| formula | space group | functional | hyperbolic window width [eV] | average interband ε₂ between 800 and 2500 nm |
|---|---|---|---|---|
| P2 Pd5 Y1 | Immm | r2SCAN | 0.00 | 34 |
| Mo3 Ta1 V1 W1 | P21/m | r2SCAN | 0.00 | 39 |
| Y4NiRu2 | R-3m | r2SCAN | 0.00 | 42 |
| AgZn2Ga | R3m | r2SCAN | 0.00 | 59 |